We ran hybrid DFT (HSE06) on vanadium incorporated on the zinc sublattice in ZnTe (remark: spin-orbit coupling matters here, and is left out; less sure for a partly filled d or f shell; a charge may not be stable; this method missed its lab check) and found that its ε(−1/0) − Ev is 2.22 eV and its Ec − ε(−1/0) is 0.11 eV.
When the etch step (*C)2(*CH)CH + H(g) → (*C)(*CH)CH2 + *C• (H• breaking the C-C back bond) on mono-H diamond(100)-(2×1), one H per dimer atom (1.01 nm² surface cell) is calculated with RPBE//r2SCAN+rVV10 (remark: r2SCAN+rVV10 missed its lab check on barriers; semilocal DFT tends to lower or remove radicals' barriers), the activation barrier relative to the adsorbed state is 1.59 eV, the ETS relative to the separated reactants is 1.67 eV, the reverse activation energy is 0.85 eV and the Ea,overall (largest rise from any state to a later one) is 1.67 eV.
We ran DFT (r2SCAN) on ZrN (space group Fm-3m) (in biaxial tension in (100), equal strains in the plane, free along its normal) (remark: past the first instability in r2SCAN) and found that its out-of-plane strain at 10% biaxial strain is -3.5 %, its out-of-plane strain at 12% biaxial strain is -4.1 %, its out-of-plane strain at 14% biaxial strain is -4.8 %, its out-of-plane strain at 16% biaxial strain is -5.3 %, its out-of-plane strain at 18% biaxial strain is -5.8 % and its out-of-plane strain at 20% biaxial strain is -6.4 %.
When a free-standing Hf0.5Zr0.5O2 slab (parent phase: polar orthorhombic Pca21, orientation: (100), cation layers: 4) (polarization along the c axis, alternating Hf/Zr layers, coverage of 2 H2O per 26 Å² on each surface) is calculated with PBEsol on r2SCAN+rVV10 geometries (remark: not checked against measurements), the excess energy over the bulk monoclinic (P21/c) polymorph and free H2O molecules at 0 K is -17.9 meV per cation.
When H at an interstitial site in amorphous In-Sn-Zn oxide (In:Sn:Zn = 4:1:1 at. ratio) (avg. over sites) is calculated with hybrid DFT (HSE06) (remark: a learned potential made the glass; not checked against measurements; in r2SCAN it would probably ionise first at some sites; a larger cell would probably lower r2SCAN's barrier at some sites), the minimum single-hop migration barrier of H among metal sites, q = -1 is 0.75 eV.
We ran hybrid DFT (HSE06) on P on Si's site with added H near the interface of nitrided SiO2 on the polar faces of 4H-SiC (3.3 Å inside 4H-SiC at interface 1 with nitrided SiO2 (Si face, (0001))) (remark: one site in one model; the passivant doesn't stay bonded at the defect; its depth differs with its charge; not checked against measurements) and found that its binding energy (positive if bound) relative to interstitial H 4.9 Å into the 4H-SiC, Fermi level at the VBM of 4H-SiC is -0.13 eV.
When the gas-phase protolysis MoH2Cp2 + (CH3)2NNH2 → MoH(CH3N(CH3)NH)Cp2 + H2 is calculated with ωB97X-D3(BJ), the length of the newly formed Mo–N bond in the first product is 2.09 Å, the MBO(Mo–N) for the new bond in the first product is 0.96, the charge on Mo in the first product from Hirshfeld population analysis is 0.47 e, the new H-H bond length (product 2) is 0.76 Å and the Mayer bond order between the two newly bonded H atoms of the second product is 1.00.
When Mg_3 on clean β-Si3N4(0001) (adsorption only, no surface reaction) is calculated with r2SCAN+rVV10 (remark: this method missed its lab check; an atom lies within the surface; the surface is metastable, as it has a lower form), the energy of the non-flat (heaped or upright) geometry referenced to the flat-lying geometry is 1.13 eV.
We ran optB86b-vdW on r2SCAN geometries on solute V atoms in OsAl (space group Pm-3m) (chemical potentials bounded by the elemental phases or spontaneous vacancy formation, competing compounds not considered) (remark: the same calculation in r2SCAN missed its lab check; this route is in doubt) and found that its activation energy for Os-vacancy-mediated diffusion at equilibrium under Os-rich conditions, referenced to the most stable site is 5.12 eV, its equilibrium Ea for Al-vacancy-assisted diffusion from the ground-state site, Os-rich is 6.68 eV, its equilibrium Ea for Os-vacancy-assisted diffusion from the ground-state site, Al-rich is 2.91 eV and its activation energy for Al-vacancy-mediated diffusion at equilibrium under Al-rich conditions, referenced to the most stable site is 7.41 eV.
When gallium incorporated on the magnesium sublattice neighboring nitrogen incorporated on the oxygen sublattice in MgO (charge +1, spin 1/2, about C2v symmetry, nucleus: N with 1 Ga at 1.99 Å and 5 Mg at 2.17 to 2.22 Å, part of the defect and with the most spin) is calculated with hybrid DFT (HSE06), the isotropic ¹⁴N hfcc is 14.9 MHz, the nitrogen-14 anisotropic hyperfine parameter (A∥ − a)/2 is 36.1 MHz, the CQ(¹⁴N) is 6.15 MHz, the asymmetry parameter η is 0.38, the atomic spin population (Voronoi partitioning) is 0.786 electrons and the s-orbital spin population in the atom's PAW sphere is 0.016 electrons.
We ran DFT (r2SCAN) on a Ga atom (bonded to 4 O; to 5 O without the defect; 2.97 Å from the defect) at interstitial H (charge -1; as a hydroxyl; nearest metals Ga at 2.4 Å, Zn at 2.5 Å, Zn at 2.5 Å, Ga at 2.6 Å and Ga at 2.7 Å) in amorphous Ga-Zn oxide (Ga:Zn = 5:1) (remark: not checked against measurements; a learned potential made the glass; metals trap two of the electrons; includes a lasting rearrangement of the glass; without the cell's charged background, about 0.2 eV higher per unit of positive charge; with the core hole its sign may differ) and found that its initial-state Ga 1s core-level binding energy shift relative to the Ga average in the defect-free film is 0.56 eV and its change in the atom's initial-state Ga 1s binding energy on introducing the defect is 0.58 eV.
We ran PW6B95-D3(BJ)//ωB97X-D3(BJ) on the gas-phase silylation Mo(CH2CHCH2)Cp(CO)2 + SiH2Cl2 → Mo(SiHCl2)Cp(CO)2 + CH3CHCH2 (remark: not checked against measurements; part of the path wasn't followed, so the barrier may be higher) and found that its enthalpy of the singlet transition state relative to the separated reactants at 298 K is 88.3 kJ/mol.
When a vacancy of Ti in tetragonal SrTiO3 (space group I4/mcm) (net spin 1 μB at charge -1 and 0 μB at charge -2, in a metastable form at charge -1) is calculated with r2SCAN + one-dimensional multiphonon theory with HSE06 coupling (remark: one charge is never the lowest (negative U); one charge would lose its carrier to a band; depends on the cell's size; may include a distortion of the host itself; from an extrapolated curve; other routes probably dominate; such values missed their lab check badly, and real capture can be far faster), the direct multiphonon hole capture cross-section at 300 K, charge state -2 is 3.6e-19 cm².
We ran transition-state theory with Eckart tunneling on ωB97M-V//ωB97X-D3(BJ) on the gas-phase ligand exchange Ni(dmap)2 + SiH(CH3)3 → NiH(dmap) + Si(CH3)3(OCH(CH2N(CH3)2)(CH3)) (dmap: 1-dimethylamino-2-propoxide) (remark: not checked against measurements; needs a change of spin, so may be far slower; another path, which needs no crossing of spins, may set the rate) and found that its log_10 P_rxn per collision (triplet PES, T = 100 °C, high-pressure limit) is -11.0, its log_10 P_rxn per collision (triplet PES, T = 200 °C, high-pressure limit) is -9.9, its log_10 P_rxn per collision (triplet PES, T = 300 °C, high-pressure limit) is -9.1 and its log_10 P_rxn per collision (triplet PES, T = 400 °C, high-pressure limit) is -8.6.
We ran HSE06 on r2SCAN geometries on a Zn atom (bonded to 5 O; to 4 O without the defect; 2.55 Å from the defect) at an O vacancy (charge +2; the missing O was bonded to 4 Zn; nearest metals Zn at 1.8 Å, Zn at 2.1 Å, Zn at 2.4 Å, Zn at 2.5 Å and Ga at 3.0 Å) in amorphous Ga-Zn oxide (Ga:Zn = 1:1) (remark: such values missed their lab check; a learned potential made the glass; the sign means little, as η is near 1) and found that its ⁶⁷Zn NQCC (C_Q) is 17.8 MHz.
We ran PBEsol on HSE06 geometries on vanadium incorporated on the silicon sublattice in beta-SiC (3C polytype, charge -1, spin 1, about Td symmetry, nucleus: Si with 4 C at 1.85 to 1.90 Å, 3.09 Å from the atom with the most spin, mean of 12 alike) (remark: not a gapped ground state in this method; the isotropic part lacks core polarization) and found that its Fermi-contact hyperfine coupling a for silicon-29 is -9.99 MHz and its anisotropic ²⁹Si hyperfine constant b (A∥ = a + 2b) is -0.42 MHz.
When Bi on C's site in B4C (space group Cm) (on the 2a site with 6 B neighbours at a mean 1.74 Å) is calculated with DD-RSH-CAM (remark: spin-orbit coupling matters here, and is left out; this method missed its lab check), the ε(−1/+1) − Ev is 2.94 eV and the Ec − ε(−1/+1) is 1.07 eV.
We ran r2SCAN+rVV10 on a gain peak (mostly the antisymmetric C-H stretch of CH3 bonded to C) in the infrared difference spectrum (after less before, reacting groups only, field normal to the surface, 20 cm-1 line width) of the step Hf(NEtMe)4 → Hf(NEtMe)3* + NEtMe* on bare Ge(100), with buckled dimers (p(2×2)) (1.3 nm² cell) (remark: not checked against measurements; the product may have lower forms) and found that its height-matched single-line IR intensity gained per simulation cell is 30 km/mol.
We ran HISS on carbon incorporated on the nitrogen sublattice neighboring the aluminum vacancy in AlN (M_tot = 1 μ_B at q = +1, M_tot = 0 μ_B at q = 0, metastable state at q = +1) (remark: it has rearranged away from the named sites; one charge is never the lowest (negative U); the same atoms are lower as another defect; such values missed their lab check) and found that its luminescence band width at 0 K for capture of an electron by the defect with charge +1 is 0.60 eV and its FWHM at 0 K of the luminescence from hole capture by a centre of charge 0 is 0.50 eV.
When an O atom (neighbours Ga at 1.88 Å (which has 4 O), Zn at 2.01 Å (4 O), Zn at 2.03 Å (4 O), Zn at 2.03 Å (4 O)) in amorphous gallium zinc oxide with an atomic Ga:Zn ratio of 2:1 (sample 4, generated by quenching, no defect introduced) is calculated with r2SCAN ΔSCF (remark: not checked against measurements; a learned potential made the glass), the EB(O 1s) − ⟨EB(O 1s, defect-free film)⟩ is 0.26 eV.
When an O atom (neighbours Ga at 1.87 Å (which has 4 O), In at 2.06 Å (7 O), In at 2.18 Å (6 O); 3.84 Å from the defect) at an O vacancy (charge 0; the missing O was bonded to 1 In and 2 Ga; nearest metals Ga at 1.5 Å, In at 1.5 Å, Ga at 2.5 Å, Ga at 3.3 Å and In at 3.4 Å) in amorphous indium gallium oxide with an atomic In:Ga ratio of 1:2 (spectrum broadened by 1 eV, photon energies calibrated using the experimental ZnO peak) is calculated with LAK with a full core hole on r2SCAN geometries (remark: not checked against measurements; a learned potential made the glass), the O K-edge XAS peak cross-section (1st of 2 peaks) is 1.17 Mb and the O K-edge XANES peak height (absolute cross section, 2nd of 2 peaks) is 0.86 Mb.
We ran r2SCAN+rVV10 on the removal of one surface atom as VCl(g) on initially clean (100) surface of VN after 1.5 N per nm² have each been replaced by 3 Cl (0.67 nm² surface cell) (remark: not checked against measurements; an upper bound; its electronic state is in doubt) and found that its energy cost of removal at the easiest site found, with any ligands abstracted from the surface is 6.07 eV.
We ran DFT (r2SCAN) on a Ga atom (bonded to 4 O; 3.97 Å from the defect) at interstitial H (charge +1; as a hydroxyl; nearest metals Ga at 2.3 Å, In at 2.6 Å, In at 2.8 Å, Ga at 3.1 Å and In at 3.2 Å) in In-Ga-Zn oxide (amorphous, 2:1:1 metal atomic ratio) (remark: not checked against measurements; a learned potential made the glass; includes a lasting rearrangement of the glass; without the cell's charged background, about 0.2 eV higher per unit of positive charge; with the core hole its sign may differ) and found that its initial-state Ga 1s core-level binding energy shift relative to the Ga average in the defect-free film is 0.01 eV and its change in the atom's initial-state Ga 1s binding energy on introducing the defect is -0.04 eV.
We ran r2SCAN ΔSCF on an O atom (neighbours Ga at 1.89 Å (which has 5 O), In at 2.12 Å (5 O), In at 2.34 Å (6 O), In at 2.42 Å (4 O); 2.52 Å from the defect) at an O vacancy (charge 0; the missing O was bonded to 2 In, 1 Ga and 1 Zn; nearest metals In at 1.9 Å, Ga at 2.2 Å, Zn at 2.4 Å, In at 2.8 Å and Ga at 3.5 Å) in In-Ga-Zn oxide (amorphous, 2:3:1 metal atomic ratio) (remark: not checked against measurements; a learned potential made the glass) and found that its EB(O 1s) − ⟨EB(O 1s, defect-free film)⟩ is 0.13 eV.